First-principles data

We ran DFT (r2SCAN) on GaAl4P2As3 in I-4m2 ([110] axis strained uniaxially by +1.5%) and found that its cell parameter a is 3.975 Å, its cell parameter along the c axis is 27.84 Å, its crystal density is 3.507 g/cm³, its mean nearest-neighbour (NN) spacing is 2.420 Å, its minimum first-shell coordination distance d_min of Ga is 2.395 Å and its longest Ga bond length in the first coordination shell is 2.395 Å.

When SrSnSSe in Pmm2 is calculated with hybrid DFT (HSE06), the cell parameter a is 4.246 Å, the unit cell dimension b is 6.010 Å, the cell parameter along the c axis is 4.459 Å, the crystal density is 4.632 g/cm³ and the mean nearest-neighbour (NN) spacing is 2.867 Å.

We ran DFT (r2SCAN) on SrCaNI in P-3m1 and found that its cell parameter a is 3.906 Å, its cell parameter along the c axis is 15.03 Å, its crystal density is 4.492 g/cm³, its mean nearest-neighbour (NN) spacing is 2.760 Å, its minimum first-shell coordination distance d_min of Sr is 2.621 Å and its longest Sr bond length in the first coordination shell is 2.621 Å.

When CaSnO3 (calcium stannate) in C2/m is calculated with DFT (r2SCAN), the cell parameter a is 12.86 Å, the unit cell dimension b is 3.272 Å, the cell parameter along the c axis is 6.947 Å, the crystal density is 4.994 g/cm³, the mean nearest-neighbour (NN) spacing is 2.048 Å and the β (conventional cell) is 109.8 deg. Measurements on CaSnO3 (perovskite type, Pnma) find a density of 5.572 g/cm³ (X-ray cell volume).

When TaMoS3Te in P3m1 (-1% (0001) biaxial strain) is calculated with r2SCAN+D3(BJ), the cell parameter a is 3.287 Å, the cell parameter along the c axis is 12.84 Å, the crystal density is 6.922 g/cm³, the mean nearest-neighbour (NN) spacing is 2.488 Å, the minimum first-shell coordination distance d_min of S is 2.428 Å and the longest S bond length in the first coordination shell is 2.430 Å.

We ran r2SCAN+D3(BJ) on CdI2-type zirconium ditelluride and found that its cell parameter a is 3.983 Å, its cell parameter along the c axis is 6.712 Å, its crystal density is 6.239 g/cm³, its mean nearest-neighbour (NN) spacing is 2.901 Å and its mean interatomic distance between tellurium and its 3 nearest neighbouring atoms is 2.901 Å. Experimentally, it has a = 3.95, c = 6.63 Å (octahedral, metal-rich sample) and a density of 6.38 g/cm³.

When BaAg2SiSe2Te2 in C2 is calculated with hybrid DFT (HSE06), the cell parameter a is 10.23 Å, the unit cell dimension b is 8.576 Å, the cell parameter along the c axis is 7.278 Å, the crystal density is 5.567 g/cm³, the mean nearest-neighbour (NN) spacing is 2.582 Å and the β (conventional cell) is 132.1 deg.

We ran DFT (r2SCAN) on IrAgCu3 in Cm (+3.6% (001) biaxial strain) and found that its cell parameter a is 4.809 Å, its unit cell dimension b is 2.777 Å, its cell parameter along the c axis is 10.54 Å, its crystal density is 11.72 g/cm³, its mean nearest-neighbour (NN) spacing is 2.580 Å and its minimum first-shell coordination distance d_min of Ag is 2.709 Å.

We ran DFT (r2SCAN) on In4GaAl3Sb8 in P-4m2 and found that its cell parameter a is 4.494 Å, its cell parameter along the c axis is 25.43 Å, its crystal density is 5.120 g/cm³ and its mean nearest-neighbour (NN) spacing is 2.722 Å.

We ran DFT (r2SCAN) on WRu3 in P63/mmc and found that its cell parameter a is 5.469 Å, its cell parameter along the c axis is 4.338 Å, its crystal density is 14.39 g/cm³, its mean nearest-neighbour (NN) spacing is 2.683 Å and its minimum W–neighbor distance d_min is 2.683 Å.

We ran DFT (r2SCAN) on Sn7Si in R3m (+0.75% (11-20) biaxial strain) and found that its cell parameter a is 4.568 Å, its cell parameter along the c axis is 44.94 Å, its crystal density is 5.302 g/cm³, its mean nearest-neighbour (NN) spacing is 2.756 Å, its minimum first-shell coordination distance d_min of Si is 2.621 Å and its longest Si bond length in the first coordination shell is 2.750 Å.

We ran DFT (r2SCAN) on Ba2Cu2Cd2S5 in C2/m ([001] axis strained uniaxially by -1%) and found that its cell parameter a is 14.72 Å, its unit cell dimension b is 4.108 Å, its cell parameter along the c axis is 9.113 Å, its crystal density is 5.160 g/cm³, its mean nearest-neighbour (NN) spacing is 2.523 Å and its minimum first-shell coordination distance d_min of Cu is 2.281 Å.

When MgCN2 (magnesium cyanamide) in P63/mmc is calculated with DFT (r2SCAN), the cell parameter a is 3.262 Å, the cell parameter along the c axis is 9.421 Å, the crystal density is 2.460 g/cm³ and the mean nearest-neighbour (NN) spacing is 1.467 Å.

When V8Rh in I4/mmm ([001] axis strained uniaxially by +2.4%) is calculated with DFT (r2SCAN), the cell parameter a is 8.850 Å, the cell parameter along the c axis is 3.060 Å, the crystal density is 7.074 g/cm³, the mean nearest-neighbour (NN) spacing is 2.566 Å, the minimum first-shell coordination distance d_min of Rh is 2.611 Å and the longest Rh bond length in the first coordination shell is 2.611 Å.

When Rb2NaAlH6 in Fm-3m is calculated with DFT (r2SCAN), the cell parameter a is 8.274 Å, the crystal density is 2.662 g/cm³, the mean nearest-neighbour (NN) spacing is 2.068 Å and the mean interatomic distance between rubidium and its 12 nearest neighbouring atoms is 2.940 Å.

We ran DFT (r2SCAN) on MgAgF4 in P21/c and found that its cell parameter a is 5.490 Å, its unit cell dimension b is 4.934 Å, its cell parameter along the c axis is 5.519 Å, its crystal density is 4.763 g/cm³, its mean nearest-neighbour (NN) spacing is 2.015 Å and its β (conventional cell) is 103.8 deg.